First-principles data

1. TiMoGe4 in Cmmm: r2SCAN N(EF) 0.38 per eV per atom
2. SbAs2 in C2/m: r²SCAN+rVV10 N(EF) 0.068 per eV per atom